Formula & Symmetry & Case & Theory & Remark & Energy of substitution [eV] \\
\hline
La-Y-Ni compound LaY2Ni9 & C2/m & Pd_Ni defect (site 3 of 3), site fraction 1/27 & GGA-PBEsol & - & -0.44 \\
Ni3Cu & C2/m & Cd substituting for Cu, 1 in 9 & GGA-PBEsol & - & 0.63 \\
Zr-Co-Pb compound Zr5CoPb3 & P6_3/mcm & Al_Co defect, site fraction 1/4 & HSE06 hybrid DFT & - & -1.04 \\
NbTi2Si2C5 & P3m1 & N_C defect (next to 3 Si and 1 Ti), site fraction 1/15 & BEEF-vdW & doubtful: it includes the strain energy of another functional's geometry & -1.00 \\
Y-Sc-Pd compound YScPd & P31m & Zn_Sc defect, site fraction 1/9 & MACE-MPA-0 (machine-learned potential) & - & -0.37 \\
Hf-Pt-Ga compound HfPtGa & P-62c & Sn_Ga defect, site fraction 1/12 & r2SCAN meta-GGA & - & 0.57 \\
chalcopyrite AgGaSe2 & - & Cd_Ag defect, site fraction 1/8 & HSE06 hybrid DFT & doubtful: it includes the strain energy of another functional's geometry & 0.62 \\
La-Ag-Sn compound La5AgSn2 & I4/mmm & Li_Ag defect, site fraction 1/4 & r2SCAN+rVV10+SOC & - & -0.13 \\
molybdenum copper selenide (MoCu3Se4) & P-43m & P_Se defect, site fraction 1/16 & MACE-MPA-0 (machine-learned potential) & - & 0.71 \\
calcium iridium gallium silicide (Ca2Ir2GaSi) & P4mm & Y_Ca defect (8-fold site), site fraction 1/8 & r2SCAN+SOC & doubtful: it includes the strain energy of another functional's geometry & -0.35 \\
LaRhNiSnSb & Cmme & In substituting for Sb, 1 in 6 & r2SCAN meta-GGA & - & 0.98 \\
Ti2GaC MAX phase & P63/mmc & Se substituting for C, 1 in 8 & GGA-PBEsol & - & 1.97 \\
potassium copper sulfide (KCuS) & P6_3/mmc & Ag_K defect, site fraction 1/8 & OFR2 & doubtful: it includes the strain energy of another functional's geometry & 2.38 \\
chalcopyrite CdSnP2 & - & Ag_Sn defect, site fraction 1/8 & r2SCAN+rVV10 & doubtful & 2.72 \\
strontium hafnium platinum oxide (Sr2HfPtO6) & C2/m & Bi_Hf defect, site fraction 1/4 & rev-vdW-DF2 & doubtful: it includes the strain energy of another functional's geometry & 8.81 \\
zirconium selenide (ZrSe2) & P4/nmm & Bi_Se defect (8-fold site), site fraction 1/16 & DFT-LDA & doubtful: it includes the strain energy of another functional's geometry & 2.39 \\
Ra2CuPoO6 & Fm-3m & Sb substituting for Po, 1 in 4 & r2SCAN+SOC & doubtful: it includes the strain energy of another functional's geometry & -2.35 \\
CdHg3STe3 & R3m & Cu_Cd defect, site fraction 1/4 & HSE06 hybrid DFT & doubtful: it includes the strain energy of another functional's geometry & 1.34 \\
Cd4Zn4Se7Te & P3m1 & In substituting for Cd (site 3 of 4), 1 in 12 & MACE-MPA-0 (machine-learned potential) & - & 0.34 \\
Hf3S4Se2 & - & Y_Hf defect in a sheet, site fraction 1/12 & r2SCAN meta-GGA & doubtful & 0.21 \\
Sc6GeS5 & C2/m & Se_S defect (site 3 of 3), site fraction 1/20 & HSE06 hybrid DFT & - & 0.55 \\
ScSbTe & I4/mmm & Se_Te defect, site fraction 1/10 & GGA-PBEsol & - & -0.38 \\
Nb3Te4 & P63/m & I substituting for Te (6-fold site), 1 in 16 & PET-OMat-S (machine-learned potential) & - & 0.89 \\
lanthanum ruthenium zinc carbide (LaRu2Zn2C) & P4/mmm & B_C defect, site fraction 1/4 & MACE-MPA-0 (machine-learned potential) & - & -0.73 \\